Calculated properties

Formula  Space group  Case  Theory  Remark  Result
Rb2MgAlGe2  Pmma  (100) surface  DFT-r2SCAN  on (100), with the saddle 0.57 eV below the gas  barrier to splitting gaseous H2O in r2SCAN 0.00 eV
AlB2-type VB2  -  (10-11) slab  DFT-r2SCAN  on (10−11), O next to V, H to B and V  barrier to splitting gaseous H2O in r2SCAN 0.33 eV; barrier to splitting adsorbed H2O in r2SCAN 0.92 eV; transition-state energy for splitting H2O in r2SCAN 0.33 eV; energy of H2O's fragments side by side in r2SCAN -0.19 eV
Ir2CuB  P63/mmc  (0001) slab  DFT-r2SCAN  on the Ir side of (0001), next to Ir  barrier to splitting gaseous H2O in r2SCAN 0.31 eV; barrier to splitting adsorbed H2O in r2SCAN 0.79 eV; transition-state energy for splitting H2O in r2SCAN 0.31 eV; energy of H2O's fragments side by side in r2SCAN -0.43 eV
Ti3Au2C2  R-3m  (0001) slab  DFT-r2SCAN  on (0001), next to Au  barrier to splitting gaseous H2O in r2SCAN 1.45 eV; barrier to splitting adsorbed H2O in r2SCAN 1.70 eV; transition-state energy for splitting H2O in r2SCAN 1.45 eV
Ni12Ga4B  Im-3m  (111) slab  DFT-r2SCAN  on the B side of (111), with the saddle 0.20 eV below the gas  barrier to splitting gaseous H2O in r2SCAN 0.00 eV
Cu2GaS3  Cc  (010) surface  DFT-r2SCAN  on the CuGaS2 side of (010), with the saddle 0.16 eV below the gas  barrier to splitting gaseous H2O in r2SCAN 0.00 eV
ordered W3Ge0.5Si0.5  P4mm  (001) slab  DFT-r2SCAN  on the Si side of (001), with the saddle 0.03 eV below the gas  barrier to splitting gaseous H2O in r2SCAN 0.00 eV
Ni2Cu49Ge6  Cm  (001) slab  DFT-r2SCAN  on the NiCuGe side of (001), next to Cu and Ni  barrier to splitting gaseous H2O in r2SCAN 0.06 eV; barrier to splitting adsorbed H2O in r2SCAN 0.65 eV; transition-state energy for splitting H2O in r2SCAN 0.06 eV; energy of H2O's fragments side by side in r2SCAN -1.12 eV
Ir2Au4Be3  I4/mmm  (001) surface  DFT-r2SCAN  on (001), next to Au  barrier to splitting gaseous H2O in r2SCAN 1.45 eV; barrier to splitting adsorbed H2O in r2SCAN 1.68 eV; transition-state energy for splitting H2O in r2SCAN 1.45 eV; energy of H2O's fragments side by side in r2SCAN 0.87 eV
kuramite Cu3SnS4  -  (112) slab  DFT-r2SCAN  on the S side of (112), nearest to S  barrier to splitting gaseous H2O in r2SCAN 0.99 eV; barrier to splitting adsorbed H2O in r2SCAN 1.22 eV; transition-state energy for splitting H2O in r2SCAN 0.99 eV; energy of H2O's fragments side by side in r2SCAN 0.27 eV
WC-type RuB  -  (11-21) slab  DFT-r2SCAN  on (11−21), with the saddle 0.37 eV below the gas  barrier to splitting gaseous H2O in r2SCAN 0.00 eV
Ta3GaN  Cmcm  (130) surface  DFT-r2SCAN  on (130), with the saddle 0.31 eV below the gas  barrier to splitting gaseous H2O in r2SCAN 0.00 eV
CoNi9  P21  (001) slab  DFT-r2SCAN  on the CoNi3 side of (001), O next to Co and Ni, H to Ni  barrier to splitting gaseous H2O in r2SCAN 0.15 eV; barrier to splitting adsorbed H2O in r2SCAN 0.68 eV; transition-state energy for splitting H2O in r2SCAN 0.15 eV
Ga9Ge2BiAs6  C2  (100) slab  DFT-r2SCAN  on the GaAs side of (100), O next to Ga, H to As  barrier to splitting gaseous H2O in r2SCAN 0.07 eV; barrier to splitting adsorbed H2O in r2SCAN 0.89 eV; transition-state energy for splitting H2O in r2SCAN 0.07 eV; energy of H2O's fragments side by side in r2SCAN -0.48 eV
ReB2-type RuB2  -  (10-10) slab  DFT-r2SCAN  on (10−10), with the saddle 0.29 eV below the gas  barrier to splitting gaseous H2O in r2SCAN 0.00 eV